According to PBEsol on r2SCAN+rVV10 geometries, a slab model of the monoclinic ZrO<sub>2</sub> (-111) surface (P21/c, free-standing, 6 cation layers) (bare, doped with 1 Ba for Zr and 1 O vacancy per 44 Å² cell, dopants in the outermost cation layer) (remark: the same calculation in r2SCAN+rVV10 missed its lab check) has an E<sub>seg</sub> of Ba referenced to the middle of the film, negative = favorable of -2.743 eV per Ba.